DFT-PBEsol run on Na3Ag3Zn2NiO6 (space group P31m) finished: mean atomic volume = 13.1 Å^3/atom
MACE-MPA-0 (machine-learned potential) run on InCo2AsP (space group Fmm2) (remark: doubtful: it relaxed to a cell whose proportions differ from the given one's by over 8%) finished: compression modulus = 83 GPa
PET-OMat-S (machine-learned potential) run on RuCuAl3 (space group I4mm) finished: shear modulus (VRH average) = 68.80 GPa, Hill Young's modulus EH = 177.6 GPa, νH = 0.291, vL (polycrystal) = 6.295 km/s, isotropic aggregate VS = 3.418 km/s, θD^el = 472.8 K
DFT-PBEsol run on K2SiBr6 (space group I4/m) finished: θD^el = 125.4 K